Zn₂TaN₃ (space group #36) was studied in r2SCAN meta-GGA, where its volume per atom equals 13 A^3/atom.